{"formula": "ordered WS₁.₅Se₀.₅", "sg": "P3̄m1", "case": "+2.4% equibiaxial strain in (0001)", "xc": "PBE+D3(BJ)", "remark": "without LO-TO splitting", "top zone-centre optical mode [1/cm]": 420}